DFT results

Pd on Si's site in 4H-SiC [P63mc] (4H polytype, charge 0, spin 1, on the hexagonal site of Si, about Cs symmetry, nucleus: Pd with 4 C at 2.03 to 2.10 Å, part of the defect and with the most spin) was studied in PBEsol on HSE06 geometries (remark: transition-metal guests' couplings missed their lab check; the ground state is unsure; the orbital term is left out, and may be large), where its b(¹⁰⁵Pd) [A∥ = a + 2b] equals 12.1 MHz.
Within PBEsol on HSE06 geometries, Al-site Pd in 2H-aluminum nitride (charge 0, spin 3/2, about C3v symmetry, nucleus: Pd with 4 N at 2.08 to 2.10 Å, part of the defect and with the most spin) (remark: transition-metal guests' couplings missed their lab check; the orbital term is left out, and may be large) is found to have a b(¹⁰⁵Pd) [A∥ = a + 2b] of 1.29 MHz.